{"formula": "CaF2", "sg": "Fm-3m", "case": "+2% uniaxial strain along [110], other dimensions held", "lab value": "unstrained CaF2 (fluorite, Fm-3m): static permittivity = 6.81 (at 1 MHz)", "xc": "r²SCAN+D4", "static εr": 8}
{"formula": "K2RbBiF6", "sg": "R3, rhombohedral", "xc": "DFT (r2SCAN)", "static εr": 6}
{"formula": "K2ScSbTe3S", "sg": "Pm, monoclinic", "case": "ε_[001] = +2.4%, uniaxial", "xc": "DFT (r2SCAN)", "static εr": 21}
{"formula": "NaScBi2O6", "sg": "R3, rhombohedral", "case": "(0001)-plane biaxial strain: -1.5%", "xc": "r²SCAN+D3(BJ)", "remark": "doubtful", "static εr": 20}
{"formula": "ordered Cd0.6Mg0.4Se0.2Te0.8", "sg": "I-4m2, tetragonal", "case": "at a pressure of 2 GPa", "xc": "DFT (r2SCAN)", "static εr": 9}
{"formula": "LiClF4", "sg": "I-4, tetragonal", "xc": "r²SCAN+D3(BJ)-ATM", "static εr": 6}
{"formula": "RbBa2TaO5", "sg": "Immm", "case": "-0.8% biaxial strain in the (010) plane", "xc": "r²SCAN+D3(BJ)", "static εr": 24}
{"formula": "ordered ZnS0.8Te0.2", "sg": "I-4m2, tetragonal", "xc": "r²SCAN+D3(BJ)", "static εr": 9}
{"formula": "YBiO2Se", "sg": "Cmcm, orthorhombic", "xc": "DFT (PBEsol)", "static εr": 46}
{"formula": "YTi2TaO8", "sg": "I-4m2, tetragonal", "xc": "DFT (r2SCAN)", "static εr": 20}
{"formula": "rhombohedral KNbO3", "sg": "R3m, rhombohedral", "case": "shear strain of +4.5% between the [11-20] and [1-100] directions", "lab value": "unstrained KNbO3 (Amm2): static permittivity = 1000 (single crystal, component paired with r42)", "xc": "DFT (r2SCAN)", "static εr": 53}
{"formula": "ordered Cd0.5Mg0.5S0.25Te0.75", "sg": "Pmm2, orthorhombic", "xc": "DFT (PBEsol)", "remark": "doubtful", "static εr": 10}